1. elementary step CCHCHC* → 2CHC* on the Ru(10-11) surface: harmonic transition-state theory on r2SCAN+rVV10//rev-vdW-DF2 (remark: the same calculation in rev-vdW-DF2 missed its lab check on barriers) lg(k_fwd/s⁻¹) at 200 °C -1.6, lg(k_fwd/s⁻¹) at 300 °C 1.1, lg(k_fwd/s⁻¹) at 400 °C 3.0, log10 of the reverse rate constant in s⁻¹ at 300 °C, per site at unit coverages 0.4
2. the reaction CH3CHCHC* → CH2CHCHC* + H* on Rh(111): harmonic transition-state theory on rev-vdW-DF2 (remark: this method missed its lab check on barriers) lg(k_fwd/s⁻¹) at 200 °C 8.6, lg(k_fwd/s⁻¹) at 300 °C 9.3, lg(k_fwd/s⁻¹) at 400 °C 9.8, log10 of the reverse rate constant in s⁻¹ at 300 °C, per site at unit coverages 5.9
3. reaction Ti(CH3NCH2)(N(CH3)2)* → Ti(N(CH3)2)* + CH3NCH2* on Si-terminated C49-TiSi2(021) (axes a < c < b): harmonic transition-state theory on optB88-vdW//rev-vdW-DF2 (remark: the same calculation in rev-vdW-DF2 missed its lab check on barriers) lg(k_fwd/s⁻¹) at 200 °C 4.0, lg(k_fwd/s⁻¹) at 300 °C 5.7, lg(k_fwd/s⁻¹) at 400 °C 6.9, log10 of the reverse rate constant in s⁻¹ at 300 °C, per site at unit coverages 5.6
4. the reaction BF* → B* + F* on Ir(211): harmonic transition-state theory on RPBE//rev-vdW-DF2 (remark: the barrier may be too low, as DFT didn't follow the whole path) lg(k_fwd/s⁻¹) at 200 °C -5.5, lg(k_fwd/s⁻¹) at 300 °C -2.3, lg(k_fwd/s⁻¹) at 400 °C -0.1, log10 of the reverse rate constant in s⁻¹ at 300 °C, per site at unit coverages 6.2
5. reaction Mo((CH3)3CN)2(N(CH3)2)* → Mo((CH3)3CN)2* + N(CH3)2* on Si-terminated hexagonal MoSi2(10-11): harmonic transition-state theory on r2SCAN+rVV10//rev-vdW-DF2 (remark: the same calculation in rev-vdW-DF2 missed its lab check on barriers) lg(k_fwd/s⁻¹) at 200 °C 8.1, lg(k_fwd/s⁻¹) at 300 °C 9.0, lg(k_fwd/s⁻¹) at 400 °C 9.6, log10 of the reverse rate constant in s⁻¹ at 300 °C, per site at unit coverages 3.4
6. reaction Ni(acac)2* + H* → Ni(acac)* + Hacac* on Ni/Si-terminated NiSi(111), Hacac: acetylacetone (enol), acac: acetylacetonate: harmonic transition-state theory on optB88-vdW//rev-vdW-DF2 (remark: the same calculation in rev-vdW-DF2 missed its lab check on barriers; an adsorbed state has a lower form, perhaps behind a barrier; only an estimate, as no saddle converged) log10 of the forward rate constant in s⁻¹ at 200 °C, per site at unit coverages 2.7, log10 of the forward rate constant in s⁻¹ at 300 °C, per site at unit coverages 4.3, log10 of the forward rate constant in s⁻¹ at 400 °C, per site at unit coverages 5.5
7. the reaction C2H4* → 2 CH2* on Mo(110): harmonic transition-state theory on RPBE//rev-vdW-DF2 lg(k_fwd/s⁻¹) at 200 °C 4.1, lg(k_fwd/s⁻¹) at 300 °C 5.7, lg(k_fwd/s⁻¹) at 400 °C 6.9, log10 of the reverse rate constant in s⁻¹ at 300 °C, per site at unit coverages 2.1, log10 of the reaction probability per incident gas molecule at 300 °C -2.8
8. the reaction CH3CH* → CH3* + CH* on Al-terminated θ-CuAl2(001): harmonic transition-state theory on RPBE//rev-vdW-DF2 lg(k_fwd/s⁻¹) at 200 °C -3.7, lg(k_fwd/s⁻¹) at 300 °C -0.7, lg(k_fwd/s⁻¹) at 400 °C 1.4, log10 of the reverse rate constant in s⁻¹ at 300 °C, per site at unit coverages -3.9